First-principles data

1. Hf2Zr2C2SeS (space group P3m1), P3m1 order with 37% unlike pairs: DFT-LDA density of states within about 0.4 eV of the Fermi energy 0.214 states/eV per atom
2. La12PdAuIn4 (space group P-62m), -0.75% biaxial strain in the (0001) plane: hybrid DFT (HSE06) density of states within about 0.4 eV of the Fermi energy 0.994 states/eV per atom, strain energy per atom 0.474 meV per atom, average of the two in-plane principal stresses (tension taken as positive) -0.433 GPa
3. Sn$_3$Sb$_2$Se$_3$Te$_3$ (space group C2/m): DFT (r2SCAN) density of states within about 0.4 eV of the Fermi energy 0.314 states/eV per atom
4. HfCoSi (space group Pnma), +2% biaxial strain in the (010) plane, other dimensions held: rMS-RPBEl density of states within about 0.4 eV of the Fermi energy 0.662 states/eV per atom
5. Mg4NiRhCo2Sb4 (space group I222): HISS density of states within about 0.4 eV of the Fermi energy 0.243 states/eV per atom, DOS spin polarization near E$_F$ 2.99 %, largest atomic spin magnetic moment 1.725 μ_B
6. IrAlO$_4$ (space group I4$_1$md), external pressure of 10 GPa: hybrid DFT (HSE06) density of states within about 0.4 eV of the Fermi energy 0.153 states/eV per atom
7. BaCaCd$_2$Bi$_4$ (space group Imma): DFT-LDA (remark: doubtful) density of states within about 0.4 eV of the Fermi energy 0.341 states/eV per atom
8. CrAu$_3$ (space group P6$_3$/mmc), +−+− spin arrangement: DFT (r2SCAN) density of states within about 0.4 eV of the Fermi energy 0.455 states/eV per atom, largest atomic spin magnetic moment 3.586 μ_B, total energy with respect to the solution started from parallel spins 4.498 meV per Cr atom
9. HfW$_4$Si$_3$C$_8$ (space group P3m1), biaxially strained by +3% in the (0001) plane: hybrid DFT (HSE06) density of states within about 0.4 eV of the Fermi energy 0.337 states/eV per atom
10. Co$_8$Li$_3$ZnGe$_4$ (space group I4/mmm): LDA (VWN) density of states within about 0.4 eV of the Fermi energy 0.675 states/eV per atom
11. MoMnAs (space group P4/nmm), -1.5% uniaxial strain along [100]: DFT (PBEsol) density of states within about 0.4 eV of the Fermi energy 0.734 states/eV per atom, largest atomic spin magnetic moment 2.864 μ_B, strain energy per atom 0.459 meV per atom, uniaxial tensile stress (negative in compression) -0.620 GPa
12. Pu$_3$Pb (space group P4mm): DFT (r2SCAN) density of states within about 0.4 eV of the Fermi energy 1.760 states/eV per atom, largest atomic spin magnetic moment 5.603 μ_B
13. Si$_6$CSn$_4$Ge (space group P1): BLYP density of states within about 0.4 eV of the Fermi energy 0.080 states/eV per atom
14. NbPdSi (space group Pnma), +2.4% biaxial strain in the (010) plane, other dimensions held: MS-B86bl density of states within about 0.4 eV of the Fermi energy 0.559 states/eV per atom
15. Fe$_7$Co$_5$PtNi (space group P4mm): DFT (PBEsol) density of states within about 0.4 eV of the Fermi energy 0.952 states/eV per atom, DOS spin polarization near E$_F$ -61.73 %, largest atomic spin magnetic moment 2.779 μ_B
16. ScTaPd6 (space group Amm2): DFT (r2SCAN) density of states within about 0.4 eV of the Fermi energy 0.495 states/eV per atom, relative energy vs. P4/mmm ordering -0.375 meV per atom
17. LaSc$_5$SiSe$_3$S$_2$ (space group Cm): optB88-vdW density of states within about 0.4 eV of the Fermi energy 0.495 states/eV per atom
18. TiWS$_2$Se$_2$ (space group P$\bar{3}$m1), biaxially strained by +0.5% in the (0001) plane: HSE06+D3(BJ) density of states within about 0.4 eV of the Fermi energy 0.151 states/eV per atom, strain energy per atom 0.735 meV per atom, average of the two in-plane principal stresses (tension taken as positive) 1.268 GPa
19. Rh$_2$ZnPdBi$_8$ (space group Cmmm): BEEF-vdW density of states within about 0.4 eV of the Fermi energy 0.433 states/eV per atom
20. Ca$_7$Bi$_3$O$_2$ (space group I4/mmm): HISS density of states within about 0.4 eV of the Fermi energy 0.328 states/eV per atom
21. SrCa$_2$Pt$_9$ (space group R$\bar{3}$m): OFR2 density of states within about 0.4 eV of the Fermi energy 0.566 states/eV per atom
22. HfPt$_3$Se$_6$Te$_2$ (space group P3m1): r²SCAN+D3(BJ) density of states within about 0.4 eV of the Fermi energy 0.258 states/eV per atom
23. FeRhPd$_2$ (space group P4/mmm), ++− spin pattern: LDA (VWN) density of states within about 0.4 eV of the Fermi energy 1.165 states/eV per atom, DOS spin polarization near E$_F$ -1.77 %, largest atomic spin magnetic moment 3.076 μ_B
24. HfZr3Ti3In (space group P3m1): SOGGA density of states within about 0.4 eV of the Fermi energy 1.120 states/eV per atom